crystal, space group, case, method, e²qQ/h of ²⁷Al [MHz], Voronoi spin population of the atom [electrons]
α-Al2O3, R-3c, "N on O's site next to N on O's site, charge -1, spin 1/2, about C1 symmetry, nucleus: Al with 5 O at 1.86 to 2.01 Å and 1 N at 1.87 Å, 1.87 Å from the atom with the most spin", DD-PBE0 on HSE06 geometries, -7.62, 0.001